DFT results

Ge4Se5O3 (space group P1) was studied in HSE06 hybrid DFT (remark: doubtful: the cell and its end members may not have kept one structure), where its enthalpy of mixing ΔH_mix from the P41212 end members GeO2 and GeSe2 equals 86.15 meV per atom.